Simulation summary

Calculations on lithium barium orthosilicate in No. 121 (+2% biaxial strain in the (100) plane) with G0W0+BSE yield a reflectance at 589 nm of 7.997 % and a refractive index at 589 nm of 1.789.

With r2SCAN-L, we obtain for HfSn2 in Cmcm a reflectance at 589 nm of 56.59 %, a refractive index at 589 nm of 3.994, an extinction coefficient at 589 nm of 3.445, a refractive index at 193 nm of 0.859 and an extinction coefficient at 193 nm of 2.762.

Calculations on Pd3Sb4 in No. 12 (at 7.5 GPa) with r2SCAN yield a reflectance at 589 nm of 63.43 %, a refractive index at 589 nm of 2.591, an extinction coefficient at 589 nm of 3.930, a refractive index at 193 nm of 1.378 and an extinction coefficient at 193 nm of 2.219.

With PBEsol, we obtain for NaGaTe2 in No. 166 (on the lattice of NaScTe2) a reflectance at 589 nm of 38.71 %, a refractive index at 589 nm of 3.746, an extinction coefficient at 589 nm of 1.387, a refractive index at 193 nm of 1.016 and an extinction coefficient at 193 nm of 2.050.

With PBEsol, we obtain for Sc2Sn3N4 in P-3m1 a reflectance at 589 nm of 29.37 %, a refractive index at 589 nm of 3.035, an extinction coefficient at 589 nm of 0.952, a refractive index at 193 nm of 1.661 and an extinction coefficient at 193 nm of 2.192.

With PBEsol, we obtain for Pd4Ge in P4/nbm a reflectance at 589 nm of 56.08 %, a refractive index at 589 nm of 2.268, an extinction coefficient at 589 nm of 3.158, a refractive index at 193 nm of 1.323 and an extinction coefficient at 193 nm of 1.617.

With PBEsol, we obtain for CdCuTiSe4 in I-4 a reflectance at 589 nm of 35.72 %, a refractive index at 589 nm of 3.600, an extinction coefficient at 589 nm of 1.115, a refractive index at 193 nm of 1.804 and an extinction coefficient at 193 nm of 1.585.

Calculations on WMn2Ge in No. 123 (+2.25% biaxial strain in the (001) plane, other dimensions held) with SCAN yield a reflectance at 589 nm of 63.80 %, a refractive index at 589 nm of 4.660, an extinction coefficient at 589 nm of 4.411, a refractive index at 193 nm of 1.533 and an extinction coefficient at 193 nm of 2.988.

Calculations on CaAg2GeO4 in No. 23 (on the lattice of SrAg2GeO4) with r2SCAN yield a reflectance at 589 nm of 15.04 %, a refractive index at 589 nm of 2.252, an extinction coefficient at 589 nm of 0.161, a refractive index at 193 nm of 1.938 and an extinction coefficient at 193 nm of 0.864.

With G0W0+BSE, we obtain for Ca3MgS4 in No. 65 a reflectance at 589 nm of 14.68 % and a refractive index at 589 nm of 2.242.

Calculations on Pt5Cd in Cmmm with LAK yield a reflectance at 589 nm of 69.95 %, a refractive index at 589 nm of 2.323, an extinction coefficient at 589 nm of 4.459, a refractive index at 193 nm of 1.621 and an extinction coefficient at 193 nm of 1.734.

With PBEsol, we obtain for rock-salt HgO in Fm-3m (started as I4/mmm) a reflectance at 589 nm of 30.54 %, a refractive index at 589 nm of 2.907, an extinction coefficient at 589 nm of 1.215 and an extinction coefficient at 193 nm of 1.567. When HgO (yellow, Pnma) is measured, the refractive index is 2.37.